DFT results

SevenNet-l3i5 (machine-learned potential) gives FeRu5Sn6 (C2/m) an E_form of -0.09 eV/atom.